Calculated properties

## a-Si3N4 surface bearing 4.3 NH2 groups and 4.3 NH groups per nm², reaction RuCpEt(CO)2 → RuC9H10O2* (in which the surface's Si-N bond parts; RuCpEt(CO)2 = dicarbonyl(cyclopentadienyl)(ethyl)ruthenium), slab cell with a surface area of 1.16 nm²
optB88-vdW//r²SCAN+rVV10 results
remark: not checked against measurements; its edge-sharing tetrahedra may be unusually reactive; one patch of a glass that a learned potential made; the slab has a lower form
reaction energy to the adsorbed products, relative to the separated reactants: -0.91 eV

## hydroxylated α-Al2O3(0001) surface (15.3 bridging OH nm⁻²), reaction O-H* + O-SiHCl2* → (O)2SiHCl* + HCl (later ligand exchange; following O-H* + SiHCl3 → O-SiHCl2* + HCl; the grafted Si is bonded to one O of the surface), lateral cell area of 1.37 nm²
rev-vdW-DF2//r²SCAN+rVV10 results
remark: not checked against measurements
overall reaction energy, products separated: 0.55 eV
reaction energy to the adsorbed products, before desorption: 0.26 eV
energy cost of desorbing the gaseous product from the surface: 0.29 eV